compound  symmetry  system  theory  remark  result
monoclinic NiP2  -  +0.8% biaxial strain in the (100) plane  PBEsol  without LO-TO splitting  ω_max(Γ) 447 cm-1
ZnCd2WN4  Pc  +1.5% biaxial strain in the (001) plane, other dimensions held  GLLB-SC  -  hole effective mass (harmonic mean over directions) 1.425 m₀
Sc2Ge2Te5  P-3m1  +3% uniaxial strain along [1-100]  GLLB-SC  -  theoretical VBM–CBM gap 1.00 eV
KSc2AgO4  C2/m  -  LDA  -  conduction-band effective mass 0.54 m₀